Task: estimate the r2SCAN+rVV10 result for (Be, Hf)-codoped w-GaN with Be on 8.33% and Hf on 8.33% of cation sites (relaxed lattice parameters and positions (zero stress), one Ga40Be4Hf4N48 SQS, no configurational averaging) (remark: this method missed its lab check).
Answer: high-frequency dielectric constant perpendicular to the c axis 5.55 and ε∞ (E ∥ c) 5.75

Task: estimate the r²SCAN result for (Ca, Zr)-codoped w-GaN with Ca on 16.7% and Zr on 16.7% of cation sites ((0001) film, biaxial strain ε = 0%, one quasi-random cation arrangement in a Ga32Ca8Zr8N48 cell) (remark: the same calculation in r2SCAN+rVV10 missed its lab check).
Answer: high-frequency dielectric constant perpendicular to the c axis 5.93 and ε∞ (E ∥ c) 6.03

Q: What does r2SCAN+rVV10 give for w-AlN with 2.08% As on the anion sublattice (relaxed lattice, Al48N47As simulation cell) (remark: this method missed its lab check)?
A: The high-frequency dielectric constant perpendicular to the c axis is 4.31 and the ε∞ (E ∥ c) is 4.52.

Q: What does r2SCAN+rVV10 give for wurtzite AlN with Mg on 25% of the cation sites and Zr on 25% of the cation sites, with the dopants confined to every second basal plane (stress-free, Al24Mg12Zr12N48 cell) (remark: this method missed its lab check)?
A: The high-frequency dielectric constant perpendicular to the c axis is 5.39 and the ε∞ (E ∥ c) is 5.55.

Task: estimate the r²SCAN result for w-ZnO with 8.33% S on the anion sublattice (relaxed lattice, Zn48O44S4 simulation cell) (remark: the same calculation in r2SCAN+rVV10 missed its lab check).
Answer: high-frequency dielectric constant perpendicular to the c axis 4.46 and ε∞ (E ∥ c) 4.60